compound & space group & system & functional & result \\
\hline
(100)-oriented Sn2Pb2Au surface & Aea2, no. 41 & 10.4 Å film & GGA-PBE & average distance from each atom to its closest neighbor 2.870 Å; separation of the film's two opposite outermost atomic planes 9.404 Å; closest atom–atom distance 2.739 Å \\
ordered Ge0.25Si0.75 & P3m1, no. 156 & - & r²SCAN & a 3.868 Å; cell parameter along the c axis 25.58 Å \\